crystal & symmetry & case & theory & remark & result \\
\hline
MgTi2Ir3 & P4/mmm & - & PBEsol+DMFT & - & highest long-lived on-site d-electron moment in the paramagnetic (PM) phase 0.078 μ_B; maximum equal-time d-shell moment 1.551 μ_B; effective mass enhancement 1.078 \\
orthorhombic Si₂CN₄ & No. 41 & - & PBEsol & - & static dielectric constant ε_0 6.6 \\
InAl2Sb3 & I-4m2 & - & PET-OMAD-S (machine-learned potential) & - & elastic constant C44 31.92 GPa; Poisson's ratio (Hill) 0.274; H_V (empirical estimate) 3.774 GPa; isotropic aggregate V_P 4.090 km s⁻¹; v_t (polycrystal) 2.283 km s⁻¹; Debye temperature Θ_D from the average sound velocity 241.3 K \\
orthorhombic SnGe₂N₄ & No. 74 & (010) in-plane biaxial strain of +0.5% & r2SCAN & - & volume per atom 11.1 A^3/atom \\
rhombohedral ordered Ga₀.₅Al₀.₅As₀.₂₅Sb₀.₇₅ & No. 160 & - & MACE-MPA-0 (machine-learned potential) & - & volume per atom 28.4 A^3/atom \\
monoclinic ordered Rb₀.₂₅K₀.₅Na₀.₂₅Br & No. 10 & (001) in-plane biaxial strain of +3% & AM05 & - & calculated E_g^dir 4.078 eV \\
tetragonal YTi₂Mn₃ & No. 123 & - & PET-OMat-S (machine-learned potential) & - & min. optical phonon freq. at Γ (imag. as negative) 83.11 cm^-1 \\
tetragonal NbWCN & No. 109 & - & PBEsol & - & density of states N(E) averaged over approximately E_F ± 0.2 eV 0.495 states/eV per atom \\
monoclinic ordered Ge₀.₅Si₁.₅C₃ & No. 8 & - & PET-OMAD-S (machine-learned potential) & - & formation energy per atom 0.49 eV per atom \\
tetragonal VRu₂Si & No. 123 & - & PET-OMAD-S (machine-learned potential) & without LO-TO splitting & highest phonon wavenumber at q = 0 (without LO–TO splitting) 405 cm^-1 \\
tetragonal CaGaSiN & No. 129 & - & MS-PBEl & - & volume per atom 17.3 A^3/atom \\
cubic LiHfIrSn & No. 216 & - & PBEsol & - & bulk modulus K 158 GPa \\